First-principles data

Calculations on NbSi [P2_13, cubic] with OFR2 (remark: doubtful: it includes the strain energy of another functional's geometry) yield a ΔE relative to Cmcm of 105.3 meV/atom.

Calculations on ZrSi [Fm-3m, cubic] with LAK (remark: doubtful: it includes the strain energy of another functional's geometry) yield a ΔE relative to Cmcm of 251.1 meV/atom.

Calculations on CoB [Pnma, orthorhombic] with RPA@r2SCAN yield a ΔE relative to Cmcm of -14.11 meV/atom.

Calculations on ZrSi2 [P6222] with DFT-LDA (remark: doubtful: it includes the strain energy of another functional's geometry) yield a ΔE relative to Cmcm of 134.0 meV/atom.

Calculations on wolframite-type MgMoO4 with LDA+U (remark: doubtful: it includes the strain energy of another functional's geometry) yield a ΔE relative to Cmcm of -94.73 meV/atom.